First-principles data

derived from AMSET without the carriers' screening of phonons (r2SCAN's bands fitted to HSE06's, with spin-orbit coupling), and from the phonons' Boltzmann equation (r2SCAN+rVV10) run on Mg(OH)F (space group Pnma) finished: p-type zT_max at 900 K with κ_lat extrapolated from 300 K = 0.052
DFT (r2SCAN) run on calcium vanadium oxide (CaVO₂) (space group R3̄m, rhombohedral) finished: bulk modulus = 151 GPa
hybrid DFT (HSE06) run on Ba₃GeO₄ (space group Pmn2₁, orthorhombic) finished: calculated band-gap energy = 3.59 eV
an optimally tuned hybrid run on Al₂SiS (space group I4̄2d, tetragonal) finished: calculated band-gap energy = 1.90 eV
Boltzmann equation in r2SCAN, with Sr's mass set to 40.1 run on orthorhombic SrSnO3 (space group Pnma), temperature: 300, mass of: Sr, mass: 40.1 finished: coherence fraction κC/(κP + κC) at 300 K from r2SCAN BTE calculations with one element's mass modified = 10.59 %, 4-phonon to total scattering rate ratio τ_4ph⁻¹/τ_tot⁻¹ for heat-carrying modes with one element's mass rescaled (phonon BTE, r2SCAN, 300 K) = 12.1 %, Λ50 at 300 K (phonon BTE, r2SCAN, mass of one element changed) = 22.5 nm, r2SCAN phonon thermal conductivity in the a direction at 300 K from Boltzmann transport theory with one element's mass artificially altered = 5.65 W/m·K, phonon thermal conductivity along the b axis at T = 300 K from r²SCAN Boltzmann transport calculations with the mass of one atomic species modified = 5.67 W/m·K, c-axis lattice thermal conductivity at 300 K from the Boltzmann transport equation in r2SCAN with the atomic mass of one element altered = 5.68 W/m·K
hybrid DFT (HSE06) run on sodium thallium oxide (Na₃TlO₂) (space group Pnma, orthorhombic) finished: calculated band-gap energy = 2.72 eV
DFT (r2SCAN) run on TaMnPd₆ intermetallic (space group P4/mmm, tetragonal), (113) surface plane finished: surface formation energy = 1.75 J/m2
r2SCAN+U run on thallium gadolinium tungsten oxide (TlGdW₂O₈) (space group C2/c, monoclinic) (remark: the magnetic order is undecided) finished: maximum on-site magnetic moment = 6.87 μB, magnetisation μ0M = 0.00 T, ferromagnetic stabilization energy relative to the lowest competing magnetic order = 0.0 meV per magnetic atom
DFT (r2SCAN) run on Ag₆Zn₇ intermetallic (space group R3̄m, rhombohedral), (101̄7) surface plane finished: surface formation energy = 1.06 J/m2
DFT (r2SCAN) run on Ir₃Cu intermetallic (space group Pm3̄m, cubic), (111) surface plane finished: surface formation energy = 1.97 J/m2
r2SCAN+rVV10 run on calcium bismuth oxide (Ca₇Bi₃O₂) (space group I4/mmm, tetragonal) finished: ΔHf = -1.75 eV atom⁻¹
r2SCAN, from the optical spectrum run on CuSn4S8 (space group F-43m) finished: conduction-electron plasma energy = 2.62 eV
TASK run on ScAlCO (space group R3̄m, rhombohedral) finished: calculated smallest vertical gap minus fundamental gap at the TASK level = 0.78 eV
Boltzmann equation in the hybrid HSE06 run on ordered Mg₀.₂₅Hg₀.₅Zn₀.₂₅Se (space group I4̄, tetragonal), temperature: 300 finished: HSE06-BTE ⟨κl⟩ at 300 K = 1.31 W/m·K, lowest principal lattice thermal conductivity (LTC) at 300 K from an HSE06 phonon BTE calculation = 1.29 W/m·K, lattice thermal conductivity anisotropy ratio κ_max/κ_min at 300 K (BTE, HSE06) = 1.06, avg. phonon linewidth/frequency (300 K, BTE, HSE06) = 4.03 %
DFT (r2SCAN) run on (001)-oriented TbSF surface (space group P4/nmm, tetragonal) (remark: 4f levels left out) finished: VBM depth below vacuum = 6.89 eV
r2SCAN with independent particles and HSE06's gap, at long wavelengths run on Rb₂SbF₅ (space group Cmcm, orthorhombic), gap: HSE06, wavelength: 589, thickness: 500 finished: static refractive index in the independent-particle approximation = 1.53, independent-particle birefringence Δn in the long-wavelength limit = 0.052